reaction Ir(PF3)* → Ir* + PF3* on Si-terminated IrSi(011) (axes b < a < c) precovered with 10.2 P per nm², slab area 1.57 × 10⁻¹⁴ cm² per cell by optB88-vdW//rev-vdW-DF2 (remark: the same calculation in rev-vdW-DF2 missed its lab check on clean surfaces' barriers) => forward activation barrier from the adsorbed reactant 1.59 eV, transition-state energy relative to that on the clean surface, both referenced to the gas phase -0.53 eV
SiH3CH3* dissociating to SiH2CH3* + H* on Ni/Si-terminated NiSi(111) at 1.3 iPr-amd/nm², 1.54 nm² cell, iPr-amd: N,N'-diisopropylacetamidinate by r2SCAN+rVV10//rev-vdW-DF2 (remark: the same calculation in rev-vdW-DF2 missed its lab check on clean surfaces' barriers; an adsorbed state may be short-lived; only an estimate, as no saddle converged) => forward activation barrier from the adsorbed reactant 0.08 eV
dissociation of adsorbed CH3CH2CHCH2 into adsorbed CH3CHCHCH2 and H on Rh(100) by RPBE//rev-vdW-DF2 => forward activation barrier from the adsorbed reactant 0.21 eV, apparent activation energy relative to the gas-phase reactant -0.10 eV
the reaction CH3CH2I* → C2H5* + I* on Ir(111) precovered with 7.8 CO per nm², 1.03 nm² cell by optB88-vdW//rev-vdW-DF2 (remark: the same calculation in rev-vdW-DF2 missed its lab check on clean surfaces' barriers; the layer rearranges into a higher form than its reference, and a lower one may exist; the barrier may be too high, as the path starts above the reactants' lowest state; further bonds break past the saddle) => forward activation barrier from the adsorbed reactant 0.87 eV, reverse activation energy relative to the separately adsorbed products 1.52 eV
the reaction COH* → OH* + C* on Al/Cu-terminated θ-CuAl2(101) by rev-vdW-DF2 (remark: this method missed its lab check) => forward activation barrier from the adsorbed reactant 0.16 eV
elementary step CH2CN* → CHCN* + H* at the Co/Si-terminated (110) surface of CoSi2 by optB88-vdW//rev-vdW-DF2 (remark: the same calculation in rev-vdW-DF2 missed its lab check) => forward activation barrier from the adsorbed reactant 0.86 eV
Hf(NH3)Br2(ad) → Hf(HBr)(NH2)Br(ad) on HfN(100) (Hf/N-terminated) by rev-vdW-DF2 (remark: this method missed its lab check; only an estimate, as no saddle converged) => forward activation barrier from the adsorbed reactant 1.60 eV
splitting of chemisorbed CH2NH into adsorbed CHNH and a hydrogen adatom on Al-terminated NiAl(100) by optB88-vdW//rev-vdW-DF2 (remark: the same calculation in rev-vdW-DF2 missed its lab check) => forward activation barrier from the adsorbed reactant 0.79 eV, apparent activation energy relative to the gas-phase reactant -2.10 eV
dissociation of adsorbed CH3CH(CH2)OH into adsorbed CH3C(CH2)OH and H on W(110) by optB88-vdW//rev-vdW-DF2 (remark: the same calculation in rev-vdW-DF2 missed its lab check) => forward activation barrier from the adsorbed reactant 0.40 eV
decomposition of RhCl(CO)2* to Rh(CO)2* + Cl* over Al/Rh-terminated RhAl(110) in the presence of coadsorbed C2H5 (4.0 nm⁻²), slab area 1.01 × 10⁻¹⁴ cm² per cell by r2SCAN+rVV10//rev-vdW-DF2 (remark: the same calculation in rev-vdW-DF2 missed its lab check on clean surfaces' barriers) => forward activation barrier from the adsorbed reactant 0.24 eV, apparent activation energy relative to the gas-phase reactant -3.28 eV
Ta(NH2)I4(ads) → TaI4(ads) + NH2(ads) on ε-TaN(10-11) (N termination) by RPBE//rev-vdW-DF2 (remark: the barrier may be far too high, as the path may not begin at the reactant's lowest pose; only an estimate, as no saddle converged) => forward activation barrier from the adsorbed reactant 1.04 eV
the reaction CH3OH* → CH2OH* + H* on Ru(0001) precovered with 2.9 CH2CHCH2 per nm², 1.02 nm² cell by optB88-vdW//rev-vdW-DF2 (remark: the same calculation in rev-vdW-DF2 missed its lab check on clean surfaces' barriers) => forward activation barrier from the adsorbed reactant 0.95 eV, reverse activation energy relative to the separately adsorbed products 0.99 eV
CH2OH(ads) → CH2(ads) + OH(ads) on Mo/Si-terminated t-MoSi2(110) by rev-vdW-DF2 (remark: this method missed its lab check) => forward activation barrier from the adsorbed reactant 0.42 eV
Mo(acac)3* -> Mo(CH3C(O)CC(CH3)O)(acac)2* + H* on Mo(110), Zn precoverage 14.3 per nm², 1.75 nm² cell, acac: acetylacetonate by rev-vdW-DF2 (remark: this method missed its lab check on clean surfaces' barriers) => forward activation barrier from the adsorbed reactant 1.73 eV, apparent activation energy relative to the gas-phase reactant 1.09 eV
adsorbed CHCHCCHC → adsorbed CHCHCCC + adsorbed H on η2-CuAl(001) with Al/Cu termination, lattice axes labelled so that b < c < a by rev-vdW-DF2 (remark: this method missed its lab check) => forward activation barrier from the adsorbed reactant 1.54 eV
the reaction Al(CH3)2Cl* → Al(CH3)2* + Cl* on Al-terminated Al3Ti(110) precovered with 17.1 Al per nm², 1.4 nm² cell by rev-vdW-DF2 (remark: this method missed its lab check on clean surfaces' barriers) => forward activation barrier from the adsorbed reactant 0.38 eV, apparent activation energy relative to the gas-phase reactant -0.55 eV
the reaction AlCl3* → AlCl2* + Cl* on Al/Sc-terminated Al3Sc(111) precovered with 3.0 (Cp) per nm², 2.03 nm² cell by RPBE//rev-vdW-DF2 (remark: the surface itself rearranges; the saddle has no imaginary mode on a rigid slab; may include a further rebuilding of the surface) => forward activation barrier from the adsorbed reactant 0.57 eV
SiHCl3* dissociation to SiCl3* + H* over Cl-precovered (10.3 nm⁻²), Si-terminated C54-TiSi2(111), slab area 1.36 × 10⁻¹⁴ cm² per cell by r2SCAN+rVV10//rev-vdW-DF2 (remark: the same calculation in rev-vdW-DF2 missed its lab check on clean surfaces' barriers; the surface itself rearranges; the layer rearranges into a lower form than its reference; the layer has a lower arrangement that the search missed; the barrier may be too high, as the path starts above the reactants' lowest state; counts from the reactant's rearranged layer; the top may be too high, as its layer is in a higher form than the reactant's; may include a further rebuilding of the surface; a lower path, on which other bonds change too, may exist) => forward activation barrier from the adsorbed reactant 1.95 eV
reaction Si2H6* → 2 SiH3* on Ru/Si-terminated CsCl-type RuSi(110) precovered with 2.1 tmm per nm², 0.97 nm² cell, tmm: trimethylenemethane by optB88-vdW//rev-vdW-DF2 (remark: the same calculation in rev-vdW-DF2 missed its lab check on clean surfaces' barriers; an adsorbate has partly split; it may split as it lands) => forward activation barrier from the adsorbed reactant 0.79 eV
CH3OH* dissociation to CH3* + OH* on Ni2Al3(10-11)-Al by r2SCAN+rVV10//rev-vdW-DF2 (remark: the same calculation in rev-vdW-DF2 missed its lab check) => forward activation barrier from the adsorbed reactant 0.94 eV, apparent activation energy relative to the gas-phase reactant -0.09 eV
splitting of chemisorbed MoOI2 into adsorbed MoOI and an iodine adatom on Si-terminated Mo5Si3(110) by r2SCAN+rVV10//rev-vdW-DF2 (remark: the same calculation in rev-vdW-DF2 missed its lab check; the barrier may be too low, as DFT didn't follow the whole path) => forward activation barrier from the adsorbed reactant 1.21 eV
the reaction Al(CH3)2Cl* → Al(CH3)2* + Cl* on Al-terminated RuAl(100) precovered with 14.9 Al per nm², 1.07 nm² cell by RPBE//rev-vdW-DF2 (remark: the layer is metastable) => forward activation barrier from the adsorbed reactant 0.21 eV, apparent activation energy relative to the gas-phase reactant -0.32 eV, transition-state energy relative to that on the clean surface, both referenced to the gas phase 0.09 eV
Cl loss from WOCl4* to give WOCl3* and Cl* on the Si-terminated (112) facet of tetragonal-phase WSi2 already covered by 6.4 Cl adatoms per nm², slab area 1.24 × 10⁻¹⁴ cm² per cell by RPBE//rev-vdW-DF2 (remark: the surface itself rearranges; the layer has a lower arrangement that the search missed; may include a further rebuilding of the surface; only an estimate, as no saddle converged; the reactant is unbound in this method, so this means little) => forward activation barrier from the adsorbed reactant 0.84 eV
the reaction Ti(CH3CH(CH3)O)4* → TiO(CH3CH(CH3)O)3* + CH3CHCH3* on N/Ti-terminated TiN(100) by optB88-vdW//rev-vdW-DF2 (remark: the same calculation in rev-vdW-DF2 missed its lab check) => forward activation barrier from the adsorbed reactant 1.12 eV, apparent activation energy relative to the gas-phase reactant -3.25 eV